DFT results

| Compound | Symmetry | System | Theory | Result |
|---|---|---|---|---|
| Pd<sub>3</sub>SeS<sub>5</sub> | P3m1, #156 | - | rVV10 | minimum optical phonon frequency ω<sub>min</sub> at the Γ point (imaginary modes negative) 37.61 1/cm |
| MgCdZn<sub>3</sub>Se<sub>5</sub> | R3m, #160 | - | PBEsol | minimum optical phonon frequency ω<sub>min</sub> at the Γ point (imaginary modes negative) 28.00 1/cm |
| NaGaPH | P3m1, #156 | - | PBEsol | minimum optical phonon frequency ω<sub>min</sub> at the Γ point (imaginary modes negative) 115.8 1/cm; average high-frequency dielectric constant 7.112; isotropically averaged refractive index n(λ → ∞) 2.667; double refraction (n<sub>e</sub> − n<sub>o</sub>) -0.535 |
| Cu<sub>2</sub>ZrAs<sub>2</sub> | P-3m1, #164 | - | LDA | minimum optical phonon frequency ω<sub>min</sub> at the Γ point (imaginary modes negative) 83.27 1/cm |
| CuAl<sub>2</sub>AsSe<sub>2</sub> | I-4m2, #119 | - | LDA | minimum optical phonon frequency ω<sub>min</sub> at the Γ point (imaginary modes negative) 61.53 1/cm |
| In<sub>2</sub>Al<sub>3</sub>As<sub>4</sub>Sb | R3m, #160 | - | r²SCAN | minimum optical phonon frequency ω<sub>min</sub> at the Γ point (imaginary modes negative) 35.20 1/cm; mean κ<sub>lat</sub> (T = 300 K) 18.19 W/(m·K); κ<sub>L</sub> perpendicular to c at 300 K 21.51 W/(m·K); average lattice thermal conductivity of the isotopically pure crystal at 300 K 18.25 W/(m·K) |
| Sr<sub>4</sub>Sc<sub>4</sub>In<sub>3</sub>Ga | I4mm, #107 | uniaxially strained by -1% along [110] | PET-OMat-S (machine-learned potential) | minimum optical phonon frequency ω<sub>min</sub> at the Γ point (imaginary modes negative) 58.51 1/cm |
| Ba2ZnWO6 | Fm-3m | - | PET-OMAD-S (machine-learned potential) | minimum optical phonon frequency ω<sub>min</sub> at the Γ point (imaginary modes negative) 103.9 1/cm |